Computed values

Within BEEF-vdW, La₂Cu₃GaGe₄ (P-4m2, #115) is found to have a density of states within about 0.4 eV of the Fermi level of 0.285 states/eV per atom.